At the DFT (r2SCAN) level, HfTe (space group Pnma, orthorhombic) shows a density of states within about 0.4 eV of the Fermi level of 0.368 states/eV per atom and a highest zone-centre vibration of the computed cell of 175.0 cm⁻¹. According to DFT (LDA), RuCuW$_{4}$Ta$_{4}$ (space group Cmmm, orthorhombic) has a density of states within about 0.4 eV of the Fermi level of 0.689 states/eV per atom. At the PBEsol+SOC level, hcp iron shows a density of states within about 0.4 eV of the Fermi level of 1.284 states/eV per atom. At the DFT (LDA) level, Al$_{6}$GaP$_{3}$As$_{4}$ (space group C2/m, monoclinic) shows a density of states within about 0.4 eV of the Fermi level of 0.367 states/eV per atom.